Within r²SCAN, the (11-20) surface of ZrMn2Be3 (P6/mmm) is found to have an E_surf of 2.37 J m-2. the (331) caesium sulfide surface (Fm-3m) was studied in r²SCAN, where its E_surf equals 0.20 J m-2. Within r2SCAN+rVV10, the (110) Cd1 Cu1 In1 Mg1 Se4 surface (Pc) is found to have an E_surf of 0.49 J m-2. Within r2SCAN+rVV10, the (110) Fe8 Nb1 Zr3 surface (P-4m2) is found to have an E_surf of 2.82 J m-2. the (122) Mn3 O4 Zn1 surface (Pmm2) was studied in r2SCAN+U, where its E_surf equals 1.12 J m-2. The (20-1) surface of V6SiC3 (P21/m) was studied in r²SCAN, where its E_surf equals 2.32 J m-2. the (112) cesium metaborate surface (I4/mcm) was studied in r²SCAN, where its E_surf equals 0.16 J m-2. the (110) Cr4 N4 Sr1 surface (I4/m) was studied in r²SCAN, where its E_surf equals 1.28 J m-2. Within r2SCAN+rVV10, the (30-1) Br2 Cl4 O1 Ru2 surface (C2/m) is found to have an E_surf of 0.16 J m-2. The (10-10) surface of TaCoB (P-62m) was studied in r²SCAN, where its E_surf equals 3.57 J m-2. The (221) surface of TaReOsAl (F-43m) was studied in r²SCAN, where its E_surf equals 3.26 J m-2. The (110) surface of CdSnSb2 (I-42d) was studied in r2SCAN+rVV10, where its E_surf equals 0.56 J m-2. Within r²SCAN, the (01-2) Fe1 Sc2 surface (P-1) is found to have an E_surf of 1.40 J m-2. Within r²SCAN, the (110) Ge1 Na1 O5 Ru1 surface (C2/c) is found to have an E_surf of 0.91 J m-2. Within r²SCAN, the (10-17) La1 Li1 Se2 surface (R-3m) is found to have an E_surf of 0.37 J m-2. the (11-22) As1 H1 Ni1 Zr1 surface (P-6m2) (no spin) was studied in r²SCAN, where its E_surf equals 1.02 J m-2.